| compound | system | method | remark | reaction energy (from the separated reactants to the adsorbed products, with the surface annealed) [eV] |
|---|---|---|---|---|
| bare Ru(0001) | reaction Ir(MeCp)(chd) → Ir(MeCp)* + chd* (Ir(MeCp)(chd) = (1,3-cyclohexadiene)(methylcyclopentadienyl)iridium), 1.01 nm² cell | r2SCAN+rVV10 | not checked against measurements | -4.33 |